Computed values

[DFT-r2SCAN] F-43m BP with [O_P] = 1.3×10²¹ cm⁻³ (3.12% of P sites), periodic array of neutral dopants, at the undoped r2SCAN lattice, site symmetry 3m, no spin-orbit coupling (remark: not checked against measurements): magnetic moment per dopant = 1 μB, magnetic moment on O = 0.04 μB, magnetic moment on O's neighbors = 0.32 μB